First-principles data

HCOOH adsorbed on bare θ-TaN(0001), ending in Ta (coverage 1.12 per nm², intact) was studied in r²SCAN+rVV10 (remark: the surface is metastable, as it has a lower form; at best metastable, as a reacted form is lower in r2SCAN+rVV10), where its shortest bond from adsorbate O to surface Ta equals 2.11 Å, its shortest bond from adsorbate C to surface Ta equals 2.18 Å, its largest change in C-O bond length on adsorption equals 0.299 Å, its largest change in C-H bond length on adsorption equals -0.012 Å and its largest change in O-H bond length on adsorption equals 0.002 Å.
Ta(110) with adsorbed OH and no other surface species or termination layer (molecular adsorption, coverage 0.81 nm⁻²) was studied in r²SCAN+rVV10 (remark: at best metastable, as a reacted form is lower in r2SCAN+rVV10), where its shortest bond from adsorbate O to surface Ta equals 2.19 Å and its largest change in O-H bond length on adsorption equals -0.008 Å.